Task: estimate the WC result for KRbCoF6 [F-43m] (remark: doubtful: it includes the strain energy of another functional's geometry).
Answer: energy of formation -2.19 eV/atom

Task: estimate the r²SCAN+D3(BJ) result for vacancy-ordered double perovskite cesium hexabromostannate (remark: doubtful: it includes the strain energy of another functional's geometry).
Answer: energy of formation -1.65 eV/atom